{"compound": "AgCu6", "space_group": "I4/mmm", "system": "Au substituting for Ag, 1 in 5", "method": "SevenNet-0 (machine-learned potential)", "energy of substitution [eV]": -0.27}
{"compound": "MgLa2Sn9", "space_group": "P4/mmm", "system": "arsenic replacing tin (AsSn) (site 3 of 4), 1 out of 18", "method": "r2SCAN+D3(BJ)", "remark": "doubtful: it includes the strain energy of another functional's geometry", "energy of substitution [eV]": -0.07}
{"compound": "K2ZnGe2O6", "space_group": "C2221", "system": "mercury replacing zinc (HgZn), 1 out of 4", "method": "PBEsol", "energy of substitution [eV]": 2.70}
{"compound": "Zr4PtAg", "space_group": "P4/mmm", "system": "nickel replacing platinum (NiPt), 1 out of 4", "method": "r²SCAN", "energy of substitution [eV]": 1.55}
{"compound": "2H-CuAlO2", "system": "tellurium replacing aluminum (TeAl), 1 out of 8", "method": "LDA", "remark": "doubtful: it includes the strain energy of another functional's geometry", "energy of substitution [eV]": 10.44}
{"compound": "Zr3NbC4", "space_group": "Cmmm", "system": "hafnium replacing zirconium (HfZr) (site 1 of 2), 1 out of 12", "method": "HSE06", "remark": "doubtful: it includes the strain energy of another functional's geometry", "energy of substitution [eV]": -0.04}
{"compound": "HfTi5C2N4", "space_group": "Pmm2", "system": "manganese replacing titanium (MnTi) (site 5 of 5), 1 out of 20", "method": "r²SCAN", "remark": "doubtful", "energy of substitution [eV]": 2.61}
{"compound": "Hf2Nb2VC5", "space_group": "R-3m", "system": "tantalum replacing niobium (Ta_Nb), 1 out of 8", "method": "PET-OMat-S (machine-learned potential)", "energy of substitution [eV]": -0.32}
{"compound": "HfSeTe", "space_group": "P3m1", "system": "Br substituting for Se (site 1 of 4), 1 in 16", "method": "rev-vdW-DF2", "remark": "doubtful: it includes the strain energy of another functional's geometry", "energy of substitution [eV]": 0.01}
{"compound": "LiSr2SiO4F", "space_group": "P21/m", "system": "sodium replacing lithium (NaLi), 1 out of 4", "method": "HSE06", "energy of substitution [eV]": 0.87}
{"compound": "ZnGaNO", "space_group": "Pca21", "system": "Ti substituting for Ga, 1 in 8", "method": "HSE06", "remark": "doubtful: it includes the strain energy of another functional's geometry", "energy of substitution [eV]": -1.02}
{"compound": "HfNbTi2O8", "space_group": "Pmm2", "system": "fluorine replacing oxygen (FO) (site 8 of 8), 1 out of 16", "method": "LDA", "remark": "doubtful: it includes the strain energy of another functional's geometry", "energy of substitution [eV]": 0.15}
{"compound": "MgCN2", "space_group": "R-3m", "system": "nickel replacing magnesium (NiMg), 1 out of 16", "method": "r²SCAN", "energy of substitution [eV]": 3.31}
{"compound": "TiTa3Nb2C3", "space_group": "P3m1", "system": "W substituting for Ta (site 1 of 3), 1 in 12", "method": "OFR2", "remark": "doubtful: it includes the strain energy of another functional's geometry", "energy of substitution [eV]": 0.56}
{"compound": "chalcopyrite ZnSnAs2", "system": "gallium replacing zinc (GaZn), 1 out of 8", "method": "r²SCAN", "remark": "doubtful", "energy of substitution [eV]": 0.56}
{"compound": "SrPdBi2O6", "space_group": "R3", "system": "Ag substituting for Pd, 1 in 4", "method": "MACE-MPA-0 (machine-learned potential)", "energy of substitution [eV]": 0.60}